DFT results

| Formula | Space group | System | Method | Atomic volume [A^3/atom] |
|---|---|---|---|---|
| C$_{6}$H$_{6}$In$_{2}$Br$_{2}$Se$_{4}$ | P$\bar{1}$ | under an applied pressure of 1 GPa | r²SCAN+D3(BJ) | 17.0 |
| RaIrPtSe$_{6}$ | P312 | - | r2SCAN | 29.8 |